With r2SCAN on r2SCAN+rVV10 geometries, we obtain for an N atom (bonded to 3 H, and to Ga of the surface) of intact adsorbed NH3 on bare In$_{0.5}$Ga$_{0.5}$As(110) surface (at a coverage of 0.69/nm²) (remark: the alloy is an ordered stand-in) a Bader effective charge of nitrogen in the ground state of -1.31 e, a Q$_{Bader}$ of N (final state, incl. core-hole charge) of -1.37 e and a Bader electron gain ΔN of the adsorbate in response to core ionization (overestimates the transferred charge) of 0.33.
Calculations on near-interface H interstitial in Si$_{2}$N$_{2}$O/Si(001) (1.0 Å deep in the Si from interface 1, bonds to 1 Si at charge +1 vs. 1 Si at charge -1) with HISS (remark: one site in one model; a metastable level in HSE06; its depth differs with its charge; the same calculation in HSE06 missed its lab check) yield an E$_{t}$ − E$_{v}$ (0/-1), Si of 1.21 eV.